Rh₂Sc₇Se₂ (space group Imm2, no. 44) by r²SCAN -> electrons per atom (filled shells, Sc 3d) 1.8, band centre from the Fermi level (filled shells, Sc 3d) -1.84 eV, electrons per atom (filled shells, Rh 4d) 8.4, band centre from the Fermi level (filled shells, Rh 4d) -2.90 eV, electrons per atom (filled shells, Se 4p) 4.8, band centre from the Fermi level (filled shells, Se 4p) -4.84 eV
K2TlPbCl6 (space group P21/c) by r2SCAN+rVV10 -> electrons per atom (filled shells, K 3p) 6.0, band centre from the Fermi level (filled shells, K 3p) -12.92 eV, electrons per atom (filled shells, Tl 6s) 1.5, band centre from the Fermi level (filled shells, Tl 6s) -4.50 eV, electrons per atom (filled shells, Tl 6p) 1.1, electrons per atom (filled shells, Pb 6s) 1.9
InP₂S₆ (space group R3, no. 146) by r2SCAN+rVV10 -> electrons per atom (filled shells, In 5s) 0.9, band centre from the Fermi level (filled shells, In 5s) -6.04 eV, electrons per atom (filled shells, In 5p) 1.6, electrons per atom (filled shells, P 3p) 2.9, electrons per atom (filled shells, S 3p) 4.4, band centre from the Fermi level (filled shells, S 3p) -2.28 eV
lead selenohypodiphosphate (space group P2₁/c, no. 14) by r2SCAN+rVV10 -> electrons per atom (filled shells, Pb 6s) 2.0, band centre from the valence band top (filled shells, Pb 6s) -7.03 eV, electrons per atom (filled shells, Pb 6p) 1.5, electrons per atom (filled shells, P 3p) 3.0, electrons per atom (filled shells, Se 4p) 4.4, band centre from the valence band top (filled shells, Se 4p) -2.14 eV
TaTi₂P₂ (space group P4/mbm, no. 127) by r²SCAN -> electrons per atom (filled shells, Ti 3d) 3.0, band centre from the Fermi level (filled shells, Ti 3d) -2.57 eV, electrons per atom (filled shells, Ta 5d) 4.3, band centre from the Fermi level (filled shells, Ta 5d) -2.73 eV, electrons per atom (filled shells, P 3p) 3.7, band centre from the Fermi level (filled shells, P 3p) -4.99 eV
VNb₃Mn₂O₁₂ (space group Pc, no. 7) by r2SCAN+U -> electrons per atom (filled shells, O 2p) 4.9, band centre from the valence band top (filled shells, O 2p) -3.69 eV
PdNi₄CeH₇ (space group F4̄3m, no. 216) by r²SCAN -> electrons per atom (filled shells, Pd 4d) 9.2, band centre from the Fermi level (filled shells, Pd 4d) -3.73 eV, electrons per atom (filled shells, H 1s) 1.2, band centre from the Fermi level (filled shells, H 1s) -7.16 eV
AgNi₂Ti₂ (space group P4/mbm, no. 127) by r²SCAN -> electrons per atom (filled shells, Ti 3d) 3.0, band centre from the Fermi level (filled shells, Ti 3d) -2.15 eV, electrons per atom (filled shells, Ni 3d) 8.8, band centre from the Fermi level (filled shells, Ni 3d) -2.51 eV, electrons per atom (filled shells, Ag 4d) 9.7, band centre from the Fermi level (filled shells, Ag 4d) -5.33 eV
CuSr₂AsN (space group P2₁/m, no. 11) by r²SCAN -> electrons per atom (filled shells, Cu 3d) 9.6, band centre from the Fermi level (filled shells, Cu 3d) -2.97 eV, electrons per atom (filled shells, As 4s) 1.8, band centre from the Fermi level (filled shells, As 4s) -10.25 eV, electrons per atom (filled shells, As 4p) 4.5, band centre from the Fermi level (filled shells, As 4p) -1.95 eV
CoBa₃N₃ (space group P6₃/m, no. 176) by r²SCAN -> electrons per atom (filled shells, Ba 5p) 5.9, band centre from the Fermi level (filled shells, Ba 5p) -13.22 eV, electrons per atom (filled shells, Co 3d) 7.1, band centre from the Fermi level (filled shells, Co 3d) -3.63 eV, electrons per atom (filled shells, N 2p) 4.4, band centre from the Fermi level (filled shells, N 2p) -2.61 eV
Tm3Ir4Ge13 (space group Pm-3n) by r²SCAN -> electrons per atom (filled shells, Tm 5d) 2.2, band centre from the Fermi level (filled shells, Tm 5d) -3.82 eV, electrons per atom (filled shells, Ir 5d) 8.0, band centre from the Fermi level (filled shells, Ir 5d) -3.80 eV, electrons per atom (filled shells, Ge 4s) 1.4, band centre from the Fermi level (filled shells, Ge 4s) -8.75 eV
In₄YSr₃ (space group P4/mmm, no. 123) by r²SCAN -> electrons per atom (filled shells, Y 4d) 2.1, band centre from the Fermi level (filled shells, Y 4d) -1.97 eV, electrons per atom (filled shells, In 5s) 1.5, band centre from the Fermi level (filled shells, In 5s) -5.31 eV, electrons per atom (filled shells, In 5p) 2.6, band centre from the Fermi level (filled shells, In 5p) -1.45 eV